According to DFT (r2SCAN), TbPdSn (space group Pnma) (remark: 4f moments left out) has a net spin moment of 0.00 μB per atom.
At the r2SCAN+U level, Na32Mn7NbO32 (space group P1) (remark: the magnetic order is undecided) shows a net spin moment of 0.31 μB per atom.
According to r2SCAN+rVV10, SmBiTe3 (space group R3m) (remark: 4f moments left out) has a net spin moment of 0.00 μB per atom.
At the DFT (r2SCAN) level, ordered Ba0.8Sr0.2O (space group I4/m) shows a net spin moment of 0.00 μB per atom.
At the DFT (r2SCAN) level, KAg7Cd4Ge4S16 (space group P1) shows a net spin moment of 0.00 μB per atom.
According to DFT (r2SCAN), Hf2Pd3Cu (space group P4mm) has a net spin moment of 0.00 μB per atom.
At the r2SCAN+rVV10 level, Nb2MoO8 (space group P1) shows a net spin moment of 0.00 μB per atom.
According to HSEsol, Mg7RuBe8Si16P32 (space group P1) has a net spin moment of 0.00 μB per atom.
At the hybrid DFT (HSE06) level, MnAl7Ru8O32 (space group P-1) (remark: the magnetic order is undecided) shows a net spin moment of 0.08 μB per atom.
According to DFT (r2SCAN), Sc3Ni (space group Pnma) has a net spin moment of 0.00 μB per atom.
According to DFT (r2SCAN), TaPd6Ag (space group P4/mmm) has a net spin moment of 0.00 μB per atom.
According to DFT (r2SCAN), Sn7MoO16 (space group P-1) (remark: the magnetic order is undecided) has a net spin moment of 0.08 μB per atom.
At the r2SCAN+rVV10 level, 2H-WSe2 (space group P63/mmc) shows a net spin moment of 0.00 μB per atom.
At the DFT (r2SCAN) level, Sc2NiGa3 (space group Cm) shows a net spin moment of 0.00 μB per atom.
At the DFT (r2SCAN) level, pyrochlore samarium stannate (remark: 4f moments left out) shows a net spin moment of 0.00 μB per atom.
According to DFT (r2SCAN), Ag16Ta15MoO48 (space group P1) has a net spin moment of 0.00 μB per atom.
At the r2SCANh level, ordered Mg0.5Hg0.5O (space group R-3m) shows a net spin moment of 0.00 μB per atom.
At the DFT (r2SCAN) level, BaLaIr4Ge4 (space group P4/mmm) shows a net spin moment of 0.00 μB per atom.
According to DFT (r2SCAN), YScZn (space group P4/nmm) has a net spin moment of 0.15 μB per atom.
At the r2SCANh level, LuBi7Ti16O44 (space group P1) shows a net spin moment of 0.00 μB per atom.
According to r2SCAN+rVV10, AgSbSe (space group Pnma) has a net spin moment of 0.00 μB per atom.
According to r2SCAN+rVV10, AgCuCdSiSe4 (space group I-4) has a net spin moment of 0.00 μB per atom.
According to DFT (r2SCAN), niobium has a net spin moment of 0.00 μB per atom.
At the hybrid DFT (HSE06) level, Sr4V4O11 (space group C2/c) shows a net spin moment of 0.00 μB per atom.